First-principles data

Crystal  Case  Functional  Remark  Quadrupole coupling C_Q of ¹⁷O [MHz]
InGaZnO4 quenched into the amorphous state at 270 K ps⁻¹  O atom (bonded to 1 In, 1 Ga and 1 Zn; 2.52 Å from the defect) at interstitial H (charge -1; as H on metal; nearest metals In at 1.8 Å, Zn at 2.0 Å, Zn at 2.5 Å, Ga at 3.2 Å and Zn at 3.2 Å)  LAK on r2SCAN geometries  such values missed their lab check; a learned potential made the glass; usually not the lowest form at this charge; includes a lasting rearrangement of the glass  5.80